Calculated properties

H vacancy in C12H12Br2CdN2O2 in P-1 (site 2i at 0.39 0.61 0.15) was studied in r²SCAN+rVV10 with HSE06 band edges, where its unpaired electrons (charge +1) equals 0.00 and its unpaired electrons (charge 0) equals 1.